First-principles data

intermetallic LiVOsSn (F4̄3m, #216) by PET-MAD-S 1.6+D3(BJ) (machine-learned potential) => mean atomic volume 14.6 Å3/atom
intermetallic Ta₂WCu, slab cut parallel to the (110) plane, about 9 Å thick, with Pt for the outermost Cu by HISS => DOS within ~0.2 eV of E_F 0.601 states/eV per atom
Ta2Pt4Ni3, (001) film, about 8 Å thick (on the ordered crystal's own axes) by PBEsol => lattice constant a 3.825 angstrom, b lattice parameter 8.664 angstrom, average nearest-neighbor distance 2.571 angstrom, out-of-plane distance between the outermost atoms 6.435 angstrom
intermetallic Ir₃Rh₅Co₈ (P3m1, #156) by LDA => DOS within ~0.4 eV of E_F 1.291 states/eV per atom, spin polarization near E_F -16.00 %, highest spin magnetic moment among all atomic sites 1.675 μ_B
6R-TaS2 (R3m), Mo substituting for Ta (site 1 of 2), 1 in 8 by LDA (remark: doubtful: it includes the strain energy of another functional's geometry) => ΔE_sub 1.28 eV
zinc aluminum telluride (Zn₂AlTe₄) (P4̄2m, #111), point defect Ni_Zn, 1 in 8 by optB86b-vdW (remark: doubtful: it includes the strain energy of another functional's geometry) => ΔE_sub 0.81 eV
strontium tin fluoride (SrSnF₆) (R3̄, #148) by r²SCAN => lattice constant a 6.160 angstrom, lattice constant c 15.17 angstrom
Ni₃GeSi (P6̄m2, #187) by SevenNet-0 (machine-learned potential) => c44 30.26 GPa, Poisson's ratio ν_H in the Hill approximation 0.399, longitudinal wave speed c_L in a polycrystal 5.484 km/s, polycrystalline transverse sound velocity 2.249 km/s, Debye temperature derived from elastic moduli 326.6 K
intermetallic BaIn₂Ir₄Sn₄ (I4̄2m, #121) by PBEsol => c33 242.0 GPa, c44 80.50 GPa, Poisson's ratio ν_H in the Hill approximation 0.259, longitudinal wave speed c_L in a polycrystal 4.445 km/s, polycrystalline transverse sound velocity 2.536 km/s, Debye temperature derived from elastic moduli 300.1 K
fergusonite YTaO₄ (C2/c, #15) by r²SCAN => bulk modulus B_0 164 GPa
niobium chromium nitride (Nb₃Cr₅N₄) (P4mm, #99), point defect Fe_Cr (site 2 of 5), 1 in 20 by PBEsol (remark: doubtful) => ΔE_sub 0.47 eV
Nb2Au (P4/nmm), (100) surface, 10.1 Å film by r²SCAN => surface energy 2.22 J/m2
intermetallic ZrTiMoCu (F4̄3m, #216), point defect Mn_Ti, 1 in 8 by PBEsol => DOS within ~0.4 eV of E_F 0.784 states/eV per atom, spin polarization near E_F 3.61 %, cell spin magnetic moment 3.812 μ_B, highest spin magnetic moment among all atomic sites 2.917 μ_B
palladium indium antimonide (Pd₆InSb) (P6̄m2, #187), neutral point defect Nᵢ, 24-atom cell by r²SCAN => largest displacement of a host atom 0.329 angstrom
intermetallic LaAu₂GaSn (P4/nmm, #129), (100)-oriented surface, 4.5 Å film by MACE-MPA-0 (machine-learned potential) => surface energy 0.70 J/m2
lanthanum nickel silicide (La₃Ni₂Si₃) (Cmcm, #63) by r2SCAN+rVV10 => mean atomic volume 21.7 Å3/atom
copper silicide (Cu₃Si) (Pm3̄m, #221) by HSE06 (remark: doubtful: it includes the strain energy of another functional's geometry) => ΔE_f -0.03 eV atom⁻¹ [expt.: Cu3Si (phase not stated): formation enthalpy -13.6 kJ/mol, or -0.0352 eV/atom]
HfAuZn4 (Cmmm) by PBEsol => DOS within ~0.4 eV of E_F 0.349 states/eV per atom
ordered ScTa₀.₅Nb₀.₅O₄ (C2, #5), point defect N_O (site 4 of 4), 1 in 32 by RS-DDH => calculated widest band gap in the vicinity of the Fermi level 3.049 eV, calculated HOMO-LUMO energy gap ΔE_HL 3.049 eV, cell spin magnetic moment 1 μ_B, highest spin magnetic moment among all atomic sites 0.648 μ_B
francium zinc telluride (Fr₂ZnTe₂) (C2/c, #15), point defect I_Te, 1 in 12 by LDA (remark: doubtful: it includes the strain energy of another functional's geometry) => ΔE_sub 0.09 eV
intermetallic YbCuBi (P6₃mc, #186) by r2SCAN+D4 => mean atomic volume 22.8 Å3/atom
hafnium tin germanide (Hf₆Sn₂Ge) (P6̄2m, #189), (101̄0)-oriented surface, 6.5 Å film by SG4 => WF 4.00 eV
indium bismuth telluride (In₂Bi₂Te₅) (P3̄m1, #164), point defect Pb_In, 1 in 8 by HSE06+D3(BJ) (remark: doubtful) => DOS within ~0.4 eV of E_F 0.301 states/eV per atom
zirconium copper germanide (ZrCuGe) (P4/nmm, #129), (001)-oriented surface, 20.0 Å film by PBEsol => WF 3.19 eV
TiRuSi (Pnma) by r²SCAN => lattice constant a 6.121 angstrom, b lattice parameter 3.977 angstrom, lattice constant c 7.109 angstrom, crystallographic density D_x 6.794 g/cm3, average nearest-neighbor distance 2.484 angstrom, shortest interatomic distance d_min 2.377 angstrom
Ba2Ir2BSn2 (C2/m), Ni substituting for Ir, 1 in 8 by HSE06 => ΔE_sub 0.99 eV
TiMo₄S₈Se₂, point defect Re_Mo (site 2 of 4) in a sheet, 1 in 8 by HSEsol (remark: doubtful) => cell spin magnetic moment 0.000 μ_B, highest spin magnetic moment among all atomic sites 0.000 μ_B
ordered W₀.₂₅Mo₀.₇₅SSe (P6̄m2, #187), neutral point defect v_Mo (next to 3 S and 3 Se), 36-atom cell, from the pure elements by TM (remark: doubtful: it includes the strain energy of another functional's geometry) => defect formation energy 5.97 eV
manganese cobalt oxide (MnCoO₄) (C2/m, #12), point defect Tc_Mn, 1 in 6 by r²SCAN => cell spin magnetic moment 18 μ_B, highest spin magnetic moment among all atomic sites 2.662 μ_B
BaAgCuSb2 (P4/nmm), (100) surface, 9.4 Å film by TM (remark: doubtful: it includes the strain energy of another functional's geometry) => surface energy 0.80 J/m2
magnesium palladium arsenide (MgPd₂As) (Pnma, #62), (001)-oriented surface, 11.2 Å film by PET-MAD-S 1.6 (machine-learned potential) => surface energy 1.02 J/m2
V₂CS₂ (P3̄m1, #164), nanosheet, 3 layers by HSE06+D3(BJ) => calculated band gap 0.00 eV